DFT results

- Nb4MoS10 (No. 160): rev-vdW-DF2 electronic density of states near the Fermi level (within about 0.4 eV) 0.583 states/eV per atom
- CaY2Au2CuIn3 (Amm2), (110) surface, 3.6 Å film: HSE calculated Eg 0.00 eV
- MgMn2Rh3 (110) (No. 123), 8.5 Å thick film: GGA-PBEsol calculated Eg 0.00 eV
- HfTaNiSi2 (010) (No. 12), 5.7 Å thick film: r2SCAN+rVV10 calculated Eg 0.00 eV